Computed values

Task: estimate the r²SCAN+rVV10 result for Ga<sub>3</sub>FeO<sub>6</sub> [R3, No. 146] (remark: doubtful: it includes the strain energy of another functional's geometry).
Answer: energy relative to the composition-weighted average of Fe<sub>2</sub>O<sub>3</sub> and Ga<sub>2</sub>O<sub>3</sub> in their R-3c forms -73.90 meV/atom